Calculated properties

hydroxylated cubic bixbyite Y2O3(111) (3.1 bridging OH/nm²), Cl atom (in Cl3Hf; bonded to Hf, and to Y of the surface) of the adsorbed product of the step O-H* + HfCl4 → O-HfCl3* + HCl, areal coverage of 0.52 per square nanometer by PBEsol ΔSCF on r2SCAN+rVV10 geometries (remark: not checked against measurements; the product may have lower forms) -> Cl 2p3/2 XPS chemical shift referenced to the Cl atom bonded to Hf in the free HfCl4 molecule -3.31 eV
bare monoclinic HfO2(001), Cl atom (bonded to 2 Hf of the surface) of reacted TiCl4 (split into Cl3Ti (on Hf and O) and Cl (on Hf)), coverage 0.95 per nm² by r2SCAN ΔSCF on r2SCAN+rVV10 geometries (remark: not checked against measurements; the surface is metastable, as it has a lower form; other products may be lower) -> Cl 2p3/2 XPS chemical shift referenced to the Cl atom bonded to Ti in the free TiCl4 molecule -2.31 eV, initial-state part of BE(Cl 2p3/2) − BE(2p3/2 of Ti-bonded Cl in TiCl4 gas) -1.28 eV, final-state component ΔE_final of the Cl 2p3/2 shift from Cl bonded to Ti in TiCl4 gas -1.03 eV
Mo(110)-(2×1) with 0.5 ML of O in threefold hollow sites, Cl atom (in Cl4Si2; bonded to Si; one of 4 alike) of reacted Si2Cl6 (split into Cl4Si2 (on O) and 2 × Cl (on Mo)), areal coverage of 0.89 per square nanometer by RPBE ΔSCF on r2SCAN+rVV10 geometries (remark: not checked against measurements; other products may be lower) -> ΔBE(Cl 2p3/2) vs. Cl bonded to Si in Si2Cl6(g) (adsorbate-free surface work function Φ added) -1.41 eV
Si3N4 (amorphous, 4.3 NH2 + 4.3 NH per nm²), Cl atom (bonded to B; one of 3 alike) of intact adsorbed BCl3, areal coverage of 0.86 per square nanometer by HSE06 ΔSCF on r2SCAN+rVV10 geometries (remark: not checked against measurements; one small patch, and a learned potential made the glass; the surface is metastable, as it has a lower form) -> Cl 2p3/2 XPS chemical shift referenced to the Cl atom bonded to B in the free BCl3 molecule -4.05 eV
α-Al2O3 (0001) (hydroxylated, bridging OH: 15.3 nm⁻²), Cl atom (in Cl2Hf; bonded to Hf; accepting an H bond from O) of the adsorbed product of the step O-H* + O-HfCl3* → (O)2HfCl2* + HCl (earlier: HfCl4 binds at O-H and loses Cl as HCl), areal coverage of 0.73 per square nanometer by HSE06 ΔSCF on r2SCAN+rVV10 geometries (remark: not checked against measurements; the product may have lower forms) -> Cl 2p3/2 XPS chemical shift referenced to the Cl atom bonded to Hf in the free HfCl4 molecule -3.38 eV
α-cristobalite SiO2(101) with 4.9 single silanols per nm², Cl atom (in CH3Cl3MoO; bonded to Mo; accepting an H bond from O; one of 3 alike) of the adsorbed product of the step O-MoCl4* + MeOH → O-MoCl3(OMe)* + HCl (earlier: MoCl5 binds at O-H and loses Cl as HCl), coverage 0.61 per nm² by HSE06 ΔSCF on r2SCAN+rVV10 geometries (remark: not checked against measurements; the product may have lower forms) -> Cl 2p3/2 XPS chemical shift referenced to the Cl atom bonded to H in the free HCl molecule -2.86 eV
NH2/H-terminated Si(100)-(2×1) (one of each per dimer, all NH2 on the same side of the dimer row), Cl atom (bonded to Si; Cl-Si 2.18 Å) of intact adsorbed SiH2Cl2, areal coverage of 0.85 per square nanometer by PBEsol ΔSCF on r2SCAN+rVV10 geometries (remark: not checked against measurements; at best metastable, as a reacted form is lower) -> Cl 2p3/2 XPS chemical shift referenced to the Cl atom bonded to Si in the free SiH2Cl2 molecule -3.72 eV
clean GaN(10-10), Cl atom (in BCl2; bonded to B; one of 2 alike) of reacted BCl3 (split into BCl2 (on N) and Cl (on Ga)), areal coverage of 1.01 per square nanometer by PBEsol ΔSCF on r2SCAN+rVV10 geometries (remark: not checked against measurements; other products may be lower) -> Cl 2p3/2 XPS chemical shift referenced to the Cl atom bonded to B in the free BCl3 molecule -1.23 eV